Co$_{2}$AlGe (No. 123) by PBEsol => bulk elastic modulus 199 GPa
GaAl2As3 (Pmn21) by PBEsol => bulk elastic modulus 71 GPa
La$_{2}$Tl$_{2}$SSe$_{3}$ (No. 156) by PBEsol => bulk elastic modulus 41 GPa
Gd$_{3}$GaO$_{6}$ (No. 146) by MACE-MPA-0 (machine-learned potential) => bulk elastic modulus 127 GPa